Computed values

* Langmuir–Hinshelwood step cyclo[C(CH$_{2}$CH$_{3}$)CH(O)CHCHCHCH](a) + O(a) → cyclo[C(CH$_{2}$CH$_{2}$)CH(O)CHCHCHCH](a) + OH(a) over Ru(10$\bar{1}$1): rev-vdW-DF2 (remark: this method missed its lab check) activation energy E$_{a}$ (reference: reactants adsorbed separately) 1.38 eV
* surface reaction MoO(OH)F$_{2}$(ads) + H(ads) → MoOF$_{2}$(ads) + H$_{2}$O(ads) on Mo(110): optB88-vdW//rev-vdW-DF2 (remark: the same calculation in rev-vdW-DF2 missed its lab check; the saddle is only one stage's, and another may be higher; DFT didn't follow the whole path) activation energy E$_{a}$ (reference: reactants adsorbed separately) 1.77 eV
* MoCl$_{4}$* + SiI$_{3}$* → MoCl$_{3}$* + SiClI$_{3}$* on tetragonal MoSi$_{2}$(112) (Si termination): optB88-vdW//rev-vdW-DF2 (remark: the same calculation in rev-vdW-DF2 missed its lab check; the surface itself rearranges; further bonds break past the saddle) activation energy E$_{a}$ (reference: reactants adsorbed separately) 0.40 eV
* reaction Rh(acac)* + O* → Rh* + CH3C(O)2CHC(CH3)O* on Rh(111), acac: acetylacetonate: r2SCAN+rVV10//rev-vdW-DF2 (remark: the same calculation in rev-vdW-DF2 missed its lab check; the saddle is only one stage's, and another may be higher; DFT didn't follow the whole path; the slab's lower magnetic state isn't used) activation energy E$_{a}$ (reference: reactants adsorbed separately) 1.42 eV
* the reaction CuCl* + H* → Cu* + HCl* on Cu(111): RPBE//rev-vdW-DF2 (remark: only an estimate, as no saddle converged) activation energy E$_{a}$ (reference: reactants adsorbed separately) 0.99 eV
* reaction TiI4* + Si* → TiI3* + SiI* on Si/Ti-terminated C54-TiSi2(131) (axes a < b < c): rev-vdW-DF2 (remark: this method missed its lab check; close to its periodic image, so may depend on the cell's size) activation energy E$_{a}$ (reference: reactants adsorbed separately) 1.15 eV
* the reaction H2O* + I* → HI* + OH* on W(110): optB88-vdW//rev-vdW-DF2 (remark: the same calculation in rev-vdW-DF2 missed its lab check) activation energy E$_{a}$ (reference: reactants adsorbed separately) 1.17 eV
* the reaction NH3* + Cl* → NH2* + HCl* on Ir(111): optB88-vdW//rev-vdW-DF2 (remark: the same calculation in rev-vdW-DF2 missed its lab check) activation energy E$_{a}$ (reference: reactants adsorbed separately) 1.86 eV
* elementary step Al(C$_{2}$H$_{5}$)$_{3}$Cl* + Ti(CH$_{3}$)Cl$_{2}$* → Al(C$_{2}$H$_{5}$)$_{2}$Cl* + Ti(C$_{2}$H$_{5}$)(CH$_{3}$)Cl$_{2}$* on Al-terminated Al$_{3}$Ti(110): RPBE//rev-vdW-DF2 (remark: the saddle is only one stage's, and another may be higher; the barrier may be too low, as DFT didn't follow the whole path; DFT didn't follow the whole path) activation energy E$_{a}$ (reference: reactants adsorbed separately) 0.85 eV
* the reaction Nb(CH3O)* + H* → Nb* + CH3OH* on Si-terminated NbSi2(10-12): rev-vdW-DF2 (remark: this method missed its lab check; a much lower path may exist) activation energy E$_{a}$ (reference: reactants adsorbed separately) 2.44 eV
* reaction Sc(acac)2* + H* → Sc(acac)* + Hacac* on Sc/Si-terminated ScSi(010) (axes c < a < b), Hacac: acetylacetone (enol), acac: acetylacetonate: rev-vdW-DF2 (remark: this method missed its lab check; the program warned about an electronic state; the saddle is only one stage's, and another may be higher; DFT didn't follow the whole path) activation energy E$_{a}$ (reference: reactants adsorbed separately) 3.12 eV